First-principles data

formula & space group & theory & result \\
\hline
Mg$_2$RuSc$_3$ & P4/mmm, No. 123 & DFT-r2SCAN & interband ε$_2$ at 3 eV 10; interband ε$_2$ at 5 eV 7.5 \\
Mg2Pd2Zn & Immm & DFT-r2SCAN & interband ε$_2$ at 0.5 eV 65; interband ε$_2$ at 0.75 eV 24; interband ε$_2$ at 1 eV 12; interband ε$_2$ at 1.25 eV 9.7; interband ε$_2$ at 1.5 eV 9.2; interband ε$_2$ at 2 eV 8.7 \\
Ag$_3$InLa$_2$ & Fmmm, No. 69 & DFT-r2SCAN & interband ε$_2$ at 0.5 eV 78; interband ε$_2$ at 0.75 eV 43; interband ε$_2$ at 1 eV 34; interband ε$_2$ at 1.25 eV 27; interband ε$_2$ at 1.5 eV 21; interband ε$_2$ at 2 eV 14 \\
Pa2H2SeS & P-3m1 & DFT-r2SCAN & interband ε$_2$ at 0.5 eV 44; interband ε$_2$ at 0.75 eV 32; interband ε$_2$ at 1 eV 23; interband ε$_2$ at 1.25 eV 17; interband ε$_2$ at 1.5 eV 15; interband ε$_2$ at 2 eV 5.7 \\
Al$_5$Mg$_2$ & C2/c, No. 15 & DFT-r2SCAN & interband ε$_2$ at 3 eV 5.0; interband ε$_2$ at 5 eV 1.1 \\
Heusler GeMnNi$_2$ & - & DFT-r2SCAN & interband ε$_2$ at 0.5 eV 22; interband ε$_2$ at 0.75 eV 12; interband ε$_2$ at 1 eV 9.3; interband ε$_2$ at 1.25 eV 9.7; interband ε$_2$ at 1.5 eV 8.2; interband ε$_2$ at 2 eV 14 \\
CaRu$_2$Si$_4$Y & Pm, No. 6 & DFT-r2SCAN & interband ε$_2$ at 0.5 eV 46; interband ε$_2$ at 0.75 eV 26; interband ε$_2$ at 1 eV 21; interband ε$_2$ at 1.25 eV 16; interband ε$_2$ at 1.5 eV 15; interband ε$_2$ at 2 eV 12 \\
CdCo$_3$N & Pm-3m, No. 221 & DFT-r2SCAN & interband ε$_2$ at 0.5 eV 9.8; interband ε$_2$ at 0.75 eV 17; interband ε$_2$ at 1 eV 21; interband ε$_2$ at 1.25 eV 28; interband ε$_2$ at 1.5 eV 26; interband ε$_2$ at 2 eV 18 \\
BCuInIr$_2$ & P4/mmm, No. 123 & DFT-r2SCAN & interband ε$_2$ at 0.5 eV 3.3; interband ε$_2$ at 0.75 eV 2.0; interband ε$_2$ at 1 eV 4.6; interband ε$_2$ at 1.25 eV 11; interband ε$_2$ at 1.5 eV 14; interband ε$_2$ at 2 eV 15 \\
Ga$_2$La$_2$YZn$_2$ & R-3m, No. 166 & DFT-r2SCAN & interband ε$_2$ at 3 eV 12; interband ε$_2$ at 5 eV 9.0 \\
Mg$_4$Sn$_3$Zn & P4/mmm, No. 123 & DFT-r2SCAN & interband ε$_2$ at 0.5 eV 62; interband ε$_2$ at 0.75 eV 39; interband ε$_2$ at 1 eV 48; interband ε$_2$ at 1.25 eV 20; interband ε$_2$ at 1.5 eV 15; interband ε$_2$ at 2 eV 19 \\
CuHf$_4$P & P4/mcc, No. 124 & DFT-r2SCAN & interband ε$_2$ at 3 eV 12; interband ε$_2$ at 5 eV 9.1 \\
Au$_3$Sr & Pnma, No. 62 & DFT-r2SCAN & interband ε$_2$ at 3 eV 8.3; interband ε$_2$ at 5 eV 4.9 \\
S$_5$Sc$_4$Y & Immm, No. 71 & DFT-r2SCAN & interband ε$_2$ at 3 eV 1.1; interband ε$_2$ at 5 eV 4.4 \\
Al$_3$Ni$_2$Sr & Cmcm, No. 63 & DFT-r2SCAN & interband ε$_2$ at 3 eV 14; interband ε$_2$ at 5 eV 6.7 \\
B$_3$ScW & Cmcm, No. 63 & DFT-r2SCAN & interband ε$_2$ at 0.5 eV 54; interband ε$_2$ at 0.75 eV 38; interband ε$_2$ at 1 eV 32; interband ε$_2$ at 1.25 eV 28; interband ε$_2$ at 1.5 eV 26; interband ε$_2$ at 2 eV 22 \\